Simulation summary

InGaZnO4 (amorphous), O atom (bonded to 2 Ga and 1 Zn; 2.73 Å from the defect) at interstitial H (charge -1; as H on metal; nearest metals In at 1.9 Å, In at 1.9 Å, Ga at 2.8 Å, Ga at 2.8 Å and Zn at 3.2 Å)
functional: r2SCAN meta-GGA
remark: such values missed their lab check; a learned potential made the glass; usually not the lowest form at this charge; includes a lasting rearrangement of the glass
¹⁷O QCC (C_Q): 5.00 MHz
η_Q: 0.57

[Zr(OH)6]²⁻(aq), octahedral, singlet
functional: ωB97M-V/SMD//B3LYP-D4 with no outer waters
intrinsic atomic orbital partial charge on zirconium: 1.66 e
⟨q_IAO⟩ of the OH ligands: -0.61 e
IAO partial charge of the most positively charged hydrogen atom: 0.373 e

SiCl3I* → SiCl2I* + Cl* on the Si-terminated Mo3Si(110) surface
functional: optB88-vdW//rev-vdW-DF2
remark: not checked against measurements; an adsorbed state has a lower form, perhaps behind a barrier
reaction energy E_rxn, non-interacting separate adsorbates: -1.29 eV

AlH3(NMe3) adsorbed on α-cristobalite SiO2(101) with 4.9 single silanols per nm², coverage 0.61 per nm², intact
functional: r²SCAN+rVV10
distortion energy of the surface on adsorption: 0.29 eV
ΔE_def of the adsorbate: 0.04 eV
interaction energy of the deformed adsorbate and surface: -1.20 eV
E_ads,nl (nonlocal dispersion part of the adsorption energy): -0.26 eV

gaseous Zn(OMe), name: methoxozinc
functional: ωB97M-V//ωB97X-D3(BJ)
weight of Zn-centered 4s orbitals in the relaxed anion's excess-electron orbital: 65 %
weight of O-centered 2p orbitals in the relaxed anion's excess-electron orbital: 19 %
fraction of the excess-electron orbital not spanned by the occupied free-atom shells at the anion equilibrium geometry: 10 %
RMS radius of the excess-electron orbital in the relaxed anion: 2.1 Å

beta-Si3N4, complex of carbon on the silicon site and a vacancy on the silicon sublattice, charge 0, spin 1, about C1 symmetry, nucleus: N with 1 N at 1.37 Å and 2 Si at 1.84 to 1.85 Å, 3.12 Å from the atom with the most spin
functional: r²SCAN on HSE06 geometries
remark: the ground state is unsure; in a test radical the isotropic part was over 25% off the all-electron value
isotropic hyperfine parameter A_iso of ¹⁴N: 23.2 MHz
¹⁴N anisotropic hyperfine constant b (A∥ = a + 2b): 12.7 MHz

aqueous Si-N bond scission in SiF3-N(SiH3)2 (a cluster representing silicon nitride) by HF in the presence of H3O⁺, 3 further explicit waters, etchant at 1 mol/L, its parts already together, associative path
functional: ωB97M-V/SMD//B3LYP-D4
remark: this method missed its lab check; the change with temperature is unreliable; ωB97M-V's Si-N barriers are far below those from measured etch rates
Gibbs free energy barrier at 80 °C (largest rise from the reactants or any preceding minimum): 55.5 kJ/mol
log10 k (Eyring, per bond, k in s⁻¹, 80 °C, 1 M preassociated etchant): 4.7

MeSH adsorbed on amorphous HfO2 with 6.7 OH per nm², coverage 0.84 per nm², intact
functional: HSE06-D3//r²SCAN+rVV10
remark: not checked against measurements; one small patch, and a learned potential made the glass
binding energy to the surface (negative if bound): -0.95 eV

gaseous OsO, name: osmium monoxide
functional: binary-encounter-Bethe (BEB) theory on Hartree-Fock orbitals with an ωB97M-V threshold
remark: not checked against measurements; its ionization threshold is unsure; Hartree-Fock's electronic state may differ from DFT's; a ground state's spin is unsure; spin-contaminated; lacks the spin-orbit correction
10 eV total electron ionisation (EI) cross-section: 0.171 Å²
12 eV total electron ionisation (EI) cross-section: 0.640 Å²
15 eV total electron ionisation (EI) cross-section: 1.53 Å²
20 eV total electron ionisation (EI) cross-section: 3.06 Å²
30 eV total electron ionisation (EI) cross-section: 5.05 Å²
50 eV total electron ionisation (EI) cross-section: 6.57 Å²

initially bare Si(100), with buckled dimers (p(2×2)), after adsorbing 16.9 F per nm², reaction HF(g) → F(surface) + 1/2 H2(g), 1.18 nm² cell
functional: r²SCAN+rVV10
remark: this method missed its lab check on metals; a rebuilt layer, which a real surface needn't reach
integral reaction energy at this coverage, averaged from zero coverage: -1.70 eV

atomic B on Ru(10-15)
functional: optB88-vdW//rev-vdW-DF2
remark: the same calculation in rev-vdW-DF2 missed its lab check
E_f (vs. BH3(g), H2(g)): -1.67 eV

dissociative (e,2e) ionization of gas-phase B(SiH3)Cl2 to SiH3⁺ and neutral BCl2
functional: PBE0-D3(BJ)//ωB97X-D3(BJ)
remark: not checked against measurements
thermochemical reaction threshold ΔE(0 K): 11.76 eV

a-InGaO (In:Ga = 1:2), O atom (bonded to 2 In and 1 Ga at 1.92 to 2.14 Å), defect-free, quenched sample 2
functional: LAK on r²SCAN geometries
remark: such values missed their lab check; a learned potential made the glass
¹⁷O QCC (C_Q): 5.17 MHz

gaseous CoI(CO)3, name: tricarbonyliodocobalt
functional: B2GP-PLYP-D3(BJ)//ωB97X-D3(BJ)
remark: not checked against measurements; spin-contaminated; probably a little low, as the bonds to iodine come out too short
vertical photodetachment energy of the anion: 2.28 eV

hfac* → CF3C(O)CC(CF3)O* + H* on the Cu(111) surface, hfac: hexafluoroacetylacetonate
functional: rev-vdW-DF2
remark: not checked against measurements
reaction energy E_rxn, non-interacting separate adsorbates: 0.37 eV

the reactant complex of the gas-phase protolysis Al(CH3)2Cl + CH3OH → Al(CH3O)(CH3)Cl + CH4, singlet
functional: PW6B95-D3(BJ)//ωB97X-D3(BJ)
remark: not checked against measurements
enthalpy minus the summed enthalpies of the isolated reactants, all at 298 K: -92.0 kJ/mol

Mo (space group Im-3m), Ni migration by the vacancy mechanism, on Mo's site, paired with a vacancy of Mo
functional: PBEsol on r²SCAN geometries
remark: not checked against measurements
E_m (3D): 1.07 eV
peak energy of the highest impurity–vacancy exchange step, measured from the most strongly bound impurity–vacancy pair: 0.63 eV
vacancy–solute binding energy, positive for attraction: 0.24 eV

intermediate in the aqueous cleavage of the Si-F bond of SiH(SiH3)2-F (a cluster model of silicon after a halogen's etch) by OH⁻, 3 further explicit waters, etchant at 1 mol/L, associative path; at this point: adduct
functional: B3LYP-D4/C-PCM
interatomic distance r(Si-F) for the bond to the departing group: 1.908 Å
length of the new Si-O bond: 1.805 Å
angle between the newly bound group and the leaving group at the reaction center: 174 °

amorphous In-Ga-Zn oxide (In:Ga:Zn = 3:1:2), O atom (neighbours Zn at 1.89 Å (which has 4 O), Zn at 1.99 Å (5 O), In at 2.15 Å (5 O), In at 2.39 Å (4 O); 3.57 Å from the defect) at an O vacancy (charge 0; the missing O was bonded to 2 In and 1 Ga; nearest metals In at 1.7 Å, In at 1.9 Å, Ga at 2.3 Å, In at 3.3 Å and In at 3.7 Å)
functional: r²SCAN with a full core hole
remark: such values missed their lab check; a learned potential made the glass; it may ionize in a larger cell
shift in the O K-edge absorption threshold with respect to the same atom without the defect: -0.13 eV
change in oxygen K-edge X-ray absorption centroid energy from that of the same atom without the defect: 0.05 eV

3R-MoS2, rhenium on the molybdenum site, with the pure elements as reservoirs
functional: rev-vdW-DF2 with HSE06 band edges
remark: not checked against measurements
midgap formation energy: 1.66 eV
energetically most favorable charge state, Fermi level halfway between VBM and CBM: 1 e

a-HfO2 between two TiN(001) contacts, Ti atom (bonded to 5 N at 2.03 to 2.12 Å; 2.2 Å from the defect's centre; 2.1 Å into the electrode from the electrode's outer plane) at an N vacancy (4.2 Å into the electrode from the electrode's outer plane) in a stack
functional: r²SCAN ΔSCF
remark: atoms' shifts narrowly missed their lab check; one small model of the interface; the stack has a lower, rebuilt form
Ti 2p binding energy shift with respect to the same atom without the defect: -0.26 eV

V2N (space group P-31m, No. 162), Cu impurity, rich limits set by the pure elements or spontaneous vacancies, ignoring other compounds
functional: PBEsol on r²SCAN geometries
remark: the same calculation in r2SCAN missed its lab check
equilibrium activation energy Q for diffusion via V vacancies in the V-rich limit, measured from its lowest-energy site: 5.51 eV
equilibrium activation energy Q for diffusion via V vacancies in the N-rich limit, measured from its lowest-energy site: 3.83 eV

W (space group Im-3m), free-standing 0.86 nm diameter [111] nanowire, 10 atoms per repeat
functional: RPBE on rescaled r²SCAN geometries
remark: this method missed its lab check on elements' work functions
electron work function: 4.12 eV

gas-phase reaction Al(C2H5)2(MeCp) → Al(C2H5)(MeCp)(CH2) + CH3
functional: a collision-limit estimate on PBE0-D3(BJ) with Lindemann falloff
remark: not checked against measurements
log10 of the upper limit to the rate constant in s⁻¹ at 300 °C in 100 Pa of N2: -11.7